Within DFT-r2SCAN, rhombohedral Zr$_2$Co$_4$SnGe (R$\bar{3}$m, #166) is found to have a density of 8.69 g/cm³, an energy above competing phases of 56 meV/atom, a cohesive energy of 5.08 eV/atom and a states at Fermi level of 0.18 per eV per atom.
Ti5Sn4 (P63/mcm) was studied in DFT-r2SCAN, where its density equals 6.92 g/cm³, its energy above competing phases equals 17 meV/atom, its cohesive energy equals 4.43 eV/atom and its states at Fermi level equals 0.47 per eV per atom.
Within r2SCAN+U, orthorhombic Ca$_2$CoO$_4$ (Pnma, #62) is found to have a density of 3.34 g/cm³ and an energy above competing phases of 39 meV/atom.
Within DFT-r2SCAN, monoclinic NaRuAs (P2$_1$/c, #14) is found to have a density of 5.91 g/cm³, an energy above competing phases of 276 meV/atom, a cohesive energy of 3.64 eV/atom and a states at Fermi level of 0.15 per eV per atom.
BaLu2NiO5 (Immm) was studied in r2SCAN+U, where its density equals 8.76 g/cm³ and its energy above competing phases equals 17 meV/atom.
rhombohedral K$_2$Sr$_8$O$_9$ (R$\bar{3}$m, #166) was studied in DFT-r2SCAN, where its density equals 4.17 g/cm³, its energy above competing phases equals 31 meV/atom, its cohesive energy equals 4.85 eV/atom and its states at Fermi level equals 0.11 per eV per atom.
Within DFT-r2SCAN, orthorhombic YMgB$_6$ (Cmmm, #65) is found to have a density of 3.56 g/cm³, an energy above competing phases of 149 meV/atom, a cohesive energy of 5.70 eV/atom and a states at Fermi level of 0.14 per eV per atom.
Within r2SCAN+rVV10, monoclinic MnRuCl$_6$ (C2/c, #15) is found to have a density of 3.37 g/cm³, an energy above competing phases of -16 meV/atom and a cohesive energy of 3.39 eV/atom.
Measurements on MnF3 (C2/c) find a density of 3.701 g/cm³ (monoclinic, VF3 type, powder, 291 K, X-ray diffraction). monoclinic MnF$_3$ (C2/c, #15) was studied in r2SCAN+U, where its density equals 3.67 g/cm³ and its energy above competing phases equals -83 meV/atom.
orthorhombic V$_3$CAs (Cmcm, #63) was studied in DFT-r2SCAN, where its density equals 6.65 g/cm³, its energy above competing phases equals 20 meV/atom, its cohesive energy equals 5.50 eV/atom and its states at Fermi level equals 0.66 per eV per atom.
Within DFT-r2SCAN, tetragonal Rb$_2$PtH$_4$ (P4$_2$/mnm, #136) is found to have a density of 4.24 g/cm³, an energy above competing phases of -39 meV/atom and a cohesive energy of 2.84 eV/atom.
rhombohedral Pd$_3$Pt$_4$Cu$_4$ (R$\bar{3}$m, #166) was studied in DFT-r2SCAN, where its density equals 14.62 g/cm³, its cohesive energy equals 4.71 eV/atom and its states at Fermi level equals 0.731 per eV per atom.